| compound | space group | system | theory | result |
|---|---|---|---|---|
| Mn6Ga5 | P63/mmc | neutral H interstitial, 44-atom cell | DFT-PBEsol | density of states within about 0.4 eV of the Fermi energy 0.699 states/eV per atom; spin polarization near the Fermi level 19.09 %; total magnetization of the cell 46.69 Bohr magnetons; maximum local spin moment 2.389 Bohr magnetons |
| Ge3 Hf3 Ta2 | P63/mcm, hexagonal | - | rev-vdW-DF2 | density of states within about 0.4 eV of the Fermi energy 0.538 states/eV per atom |
| AgFe2GaTe4 | I-42m | - | DFT-PBEsol | density of states within about 0.4 eV of the Fermi energy 0.703 states/eV per atom; maximum local spin moment 2.818 Bohr magnetons |
| delta-MoN | P63mc, hexagonal | Li_Mo defect (site 1 of 2), 1/16 substitution | DFT (LDA) | density of states within about 0.4 eV of the Fermi energy 0.421 states/eV per atom |
| Al1 Au2 | I41/amd, tetragonal | Au_Al^{0} defect, 30-atom supercell | DFT-r2SCAN | density of states within about 0.4 eV of the Fermi energy 0.307 states/eV per atom |
| Cr1 Mn2 Si1 | Fm-3m, cubic | Cd_Mn defect, 1/16 substitution | DFT-HSE06 | density of states within about 0.4 eV of the Fermi energy 0.246 states/eV per atom |
| Fe4 Si4 Y3 | I-42m, tetragonal | - | DFT (LDA) | density of states within about 0.4 eV of the Fermi energy 0.868 states/eV per atom |
| Al2 Ba1 Sn2 | P4/nmm, tetragonal | V_Ba^{0} defect, 30-atom supercell | DFT-PBEsol | density of states within about 0.4 eV of the Fermi energy 0.348 states/eV per atom |